Computed values

clean Ir(111), band of the antisymmetric N-C stretch of CH3 bonded to N (mixed with the rock of CH3 bonded to N; the higher in wavenumber of 2 such; one mode per cell) at the reacting site before the step SiMe3* → SiMe2* + Me* (earlier: SiMe3(NMe2) dissociates at its bond to NMe2), computational cell 1.0 nm² in area by r²SCAN+rVV10 (remark: such values missed their lab check in r2SCAN+rVV10) -> band position (harmonic approximation) 1134 cm-1
wurtzite GaN, K_Ga center, charge +1, spin 3/2, about Cs symmetry, nucleus: N with 4 Ga at 1.94 to 1.95 Å, 2.87 Å from the atom with the most spin, mean of 3 alike by HSE (remark: a state with opposed spins is lower; the ground state is unsure) -> principal component of A(¹⁴N) with the smallest absolute value 0.78 MHz, ¹⁴N A-tensor eigenvalue of intermediate magnitude 0.80 MHz, largest-magnitude principal component of the nitrogen-14 hyperfine interaction 3.52 MHz, core-polarization contribution to the ¹⁴N isotropic hyperfine coupling constant -0.86 MHz
otherwise bare AlN(10-10) surface, reaction GaCl2* → GaCl* + Cl* (decomposition of an adsorbed fragment; the group's Cl moves to a surface Al atom that is three or more bonds from its site, and its Ga atom bonds to a surface N atom that is two bonds from its site) at two bonded surface atoms (Al-H and N-GaCl2), simulation box cross-sectional area: 1.23 nm2 by r²SCAN+rVV10 (remark: the surface rearranged as it relaxed) -> saddle-point distance R(Cl···Al) of the bond formed in the reaction 2.72 Å, saddle-point distance R(Ga···N) of the bond formed in the reaction 1.99 Å, saddle-point distance R(Ga···Cl) of the bond broken in the reaction 3.82 Å
adsorbate-free (-111) face of monoclinic-phase HfO2, gain peak (mostly the rock of CH3 bonded to N; the higher in wavenumber of 2 such) in the infrared difference spectrum (after less before, reacting groups only, field normal to the surface, 20 cm-1 line width) of the step SiMe2(NMe2)2 → SiMe2(NMe2)* + NMe2*, computational cell 1.3 nm² in area by r²SCAN+rVV10 (remark: not checked against measurements; the product may have lower forms) -> IR intensity increase ΔI per cell, as one line of the same peak height 25 km/mol
In-Ga-Zn oxide (amorphous, 1:2:1 metal atomic ratio), O atom (neighbours Ga at 1.82 Å (which has 3 O), Ga at 1.87 Å (4 O), In at 2.38 Å (5 O); 2.36 Å from the defect) at an O vacancy holding one H (charge +1; as H on metal; the missing O was bonded to 1 In and 2 Ga; nearest metals Ga at 1.9 Å, In at 2.1 Å, Ga at 2.4 Å, Zn at 2.8 Å and In at 3.6 Å) by LAK ΔSCF on r²SCAN geometries (remark: not checked against measurements; a learned potential made the glass; without the cell's charged background, about 0.2 eV higher per unit of positive charge) -> oxygen 1s core-level binding energy minus its mean value in the film without defects 0.78 eV
hydroxylated β-Ga2O3(010), with 5.8 terminal OH and 5.8 bridging OH per nm², reaction O-H* + Ti(OiPr)4 → O-Ti(OiPr)3* + iPrOH (first ligand exchange), 1.37 nm² cell by r²SCAN+rVV10 (remark: not checked against measurements) -> adsorption energy of the reactant before it reacts (negative values mean binding) -1.95 eV, overall reaction energy, from separated reactants to separated products -0.50 eV, overall reaction energy at the best site found, separated reactants to separated products -1.95 eV, pre-desorption reaction energy, from separated reactants to adsorbed products -1.95 eV, desorption energy of the gaseous product 1.46 eV
In interstitial in a-Ga2O3, E_F = (E_VBM + E_CBM)/2 by HSE06 on r²SCAN geometries (remark: not checked against measurements; a learned potential made the glass) -> most stable charge state 3 e
corundum (Al2O3), Pt_i center, charge state +1, total spin 1/2, approximate point group C1 by HSE -> N↑ − N↓ summed over all Al atoms -0.02 electrons, N↑ − N↓ summed over all O atoms 0.35 electrons, N↑ − N↓ summed over all Pt atoms 0.67 electrons
ScBr3 + SiCl3 → ScBr2 + SiBrCl3 (abstraction, gas phase) by CCSD(T)//ωB97X-D3(BJ) (remark: the same calculation in ωB97M-V missed its lab check on transition metals' reaction enthalpies) -> ΔH_rxn at 298 K 59.5 kJ/mol
amorphous Ga-Zn oxide (Ga:Zn = 2:1), O atom (bonded to 1 Ga and 3 Zn; 3.50 Å from the defect) at interstitial H (charge -1; as a hydroxyl; nearest metals Ga at 2.4 Å, Ga at 2.6 Å, Ga at 2.8 Å, Ga at 2.9 Å and Ga at 3.1 Å) by HSE06 on r²SCAN geometries (remark: such values missed their lab check; a learned potential made the glass; metals trap two of the electrons) -> ¹⁷O quadrupole coupling constant (C_Q) -3.59 MHz
AlNi (#221), pair of substitutional Ti on the Al site and off-centre substitutional O on the Ni site, CsCl-type structure, 108-site supercell, pair separation 1.97 Å, lattice-site separation 2.48 Å, 3 shared host neighbors, O coordinated by 3 Al and 1 Ni by RPBE on rescaled r²SCAN geometries (remark: not checked against measurements; may include binding to the vacancy beside O) -> E_b (positive if bound) 0.492 eV
the reaction SiH2Cl2* → SiH2Cl* + Cl* on Si-terminated PtSi(011) (axes b < a < c) precovered with 6.3 Cl per nm², 1.58 nm² cell by optB88-vdW//rev-vdW-DF2 (remark: not checked against measurements; the surface itself rearranges; the layer rearranges into a higher form than its reference, and a lower one may exist) -> ΔE_rxn (species adsorbed separately) 0.66 eV
clean Cu(110), reaction H2O → OH* + H* (dissociative adsorption), slab model with a 1.08 nm² lateral cell by RPBE//r²SCAN+rVV10 (remark: not checked against measurements) -> adsorption energy of the reactant before it reacts (negative values mean binding) -0.11 eV, overall reaction energy, from the separated reactants to the product 0.01 eV, E(product, best site found) − E(separated reactants) -0.06 eV
zinc blende Zn0.67Mg0.33O doped with Si on 4.17% of cation sites, charge-compensated by cation vacancies on 4.17% of cation sites, stress-free, Zn28Mg16Si2O48 SQS supercell, one configuration by DFT-LDA (remark: the same calculation in HSE06 missed its lab check) -> calculated bandgap (counting any defect levels) 1.22 eV
elementary step *ZnI → *Zn + *I on Mo(110) by harmonic transition-state theory on optB88-vdW//rev-vdW-DF2 (remark: the same calculation in rev-vdW-DF2 missed its lab check on barriers; a bond is so stretched that an adsorbate may be little more than its pieces) -> 200 °C forward rate constant, log10(k/s⁻¹) 12.2, 300 °C forward rate constant, log10(k/s⁻¹) 12.2, 400 °C forward rate constant, log10(k/s⁻¹) 12.2
Ti(C6H6)2* dissociation into Ti(C6H6)* and C6H6* on the Si/Ti-terminated Ti5Si3(0001) surface by harmonic transition-state theory on RPBE//rev-vdW-DF2 (remark: the program warned about an electronic state) -> log10 of the backward rate constant in site⁻¹ s⁻¹ at 300 °C and unit coverages -4.2
m-ZrO2, N_O center, 3-fold Zr-coordinated O site, mean distance 2.09 Å, total magnetic moment 0 μB for q = +1 and 1 μB for q = 0 by r²SCAN (remark: one charge is never the lowest (negative U); this method missed its lab check) -> trap level E_t − E_v (+1/0) 1.05 eV, donor ionization energy (+1/0) 3.10 eV
amorphous Ga-Zn oxide (Ga:Zn = 5:1), Ga atom (bonded to 4 O; 2.45 Å from the defect) at interstitial H (charge +1; as a hydroxyl; nearest metals Ga at 2.4 Å, Ga at 2.4 Å, Ga at 2.5 Å, Ga at 2.9 Å and Zn at 3.1 Å) by HSE06 on r²SCAN geometries (remark: such values missed their lab check; a learned potential made the glass) -> ⁷¹Ga quadrupolar coupling constant C_Q 14.6 MHz
Si(001)–HfO2 interface, O atom (bonded to 1 B at 1.36 Å and 1 Si at 1.70 Å with an angle of 135°; bonded to the added B; 0.2 Å into the Si from the interface) at a Si dangling bond (backed by two Si and one O) with B in place of the Si (charge 0; 0.9 Å into the Si from the interface) in a stack by r²SCAN ΔSCF on HSE06 geometries (remark: atoms' shifts narrowly missed their lab check; one small model of the interface) -> change in the same atom's O 1s binding energy on introducing the defect 0.35 eV
gas-phase dissociation WCl4(OiPr)2 → WCl4(OiPr) + OiPr by B2GP-PLYP-D3(BJ)//ωB97X-D3(BJ) (remark: not checked against measurements) -> bond dissociation energy at 0 K 3.35 eV
α-quartz SiO2 (P3221), P on Si's site next to interstitial O, net spin 1 μB at charge 0 and 0 μB at charge -1, in a metastable form at charge -1 by HSE (remark: such energies were too low in their lab check) -> vertical optical emission energy, conduction band to defect, charge 0 before capture 2.35 eV, vertical optical transition energy for electron ionization at q = -1 5.64 eV, vertical emission energy for radiative hole capture at charge state -1 2.18 eV, vertical photoionisation energy for hole release from charge state 0 5.47 eV
ZB AlN containing 12.5% magnesium and 12.5% hafnium (cation basis), stress-free, Al36Mg6Hf6N48 SQS supercell, one configuration by DFT-LDA (remark: not checked against measurements) -> energy above the wurtzite phase 39.6 meV per formula unit
CpRh(η4-C4H6)/HCOOH thermal ALD process for Rh on Rh(100), doses: 10 Pa for 2 s then 100 Pa for 10 s, with 5 s purges by a mean-field microkinetic model on r²SCAN+rVV10//rev-vdW-DF2 (worse than guessing on published processes) (remark: this model missed its lab check; the precursor already loosens a ligand as it lands; the model has no sink for the precursor's carbon, so any that stays limits growth; saturation is unsure, as dense layers rebuild the surface; no growth of Rh, with solid C favoured; that may be false, as this functional puts deposition too far uphill; a gap in growth may be false, as a full layer can jam in the model) -> net areal density of Rh atoms added per cycle at 200 °C 0.00 atoms/nm²
Al2Cu (#140), (100) facet, C16 structure, 18.0 Å slab, relaxed in the 1×1 cell, a cut that shares one atomic plane's atoms between the two sides, with Al outermost on both sides by r²SCAN -> work function (the lower of its 2 distinct values) 4.07 eV, work function (the higher of its 2 distinct values) 4.30 eV